Computed values

NbV2B6 in R-3m / MS2 (remark: doubtful: it includes the strain energy of another functional's geometry) / energy of mixing from NbB2 and VB2 in the P6/mmm structure: 30.65 meV/atom